DFT (r2SCAN) gives Ti2TaO2N in Amm2, no. 38 a bulk modulus of 250 GPa.